First-principles data

At the LDA level, a neutral Sr-site vacancy (4-fold site) in Sr5Pb3F (strontium lead fluoride) (Fmmm, #69) (simulation box of 36 atoms) shows a DOS within ~0.4 eV of EF of 0.600 states/eV per atom.
According to PBEsol, Pt substituting for Ru (site 4 of 4) in Ta3NbRu4 (P4/mmm) (12.5% Pt) has a DOS within ~0.4 eV of EF of 0.866 states/eV per atom.